Simulation summary

rev-vdW-DF2//r2SCAN+rVV10 run on initially bare Ni(111), after adsorbing 14.4 S per nm², 0.62 nm² cell (remark: a rebuilt layer, which a real surface needn't reach; its electronic state is in doubt; r2SCAN+rVV10 missed its lab check on level shifts) finished: ΔΦ relative to the unmodified surface = -0.09 eV